Computed values

Calculations on the band of the Si-H stretch of SiH2 bonded to two Si (2 modes per cell) at the reacting site after the step Si2H6(g) → Si2H5* + H* (at the two atoms of one dimer (bare Si and bare Si)) on clean Si0.75Ge0.25(001)-2×1 (A_cell = 2.4 nm²) with PBEsol (remark: the product may have lower forms) yield a mean bond length ⟨r⟩ of the stretching bonds of 1.502 angstrom.